Simulation summary

Crystal  Symmetry  Case  Theory  Cleavage stress σ at an opening of 2.2 Å (unrelaxed) [GPa]
Ru  P63/mmc  cleavage through a sheet of Zr on Ru sites in the (0001) plane, 3.95 Zr per nm² or 1 per 4 primitive cells of the plane, neutral cell, cut between atomic planes 2.13 Å apart  DFT-r2SCAN  7.66
MoSi₂  I4/mmm  decohesion at a (001) layer of cobalt atoms substituting for molybdenum, C11b structure, Co sheet of 2.44 nm⁻² or 1 per 4 primitive surface cells, uncharged cell, fracture plane between atomic layers spaced 1.33 Å, Si outermost on each face  DFT-r2SCAN  4.43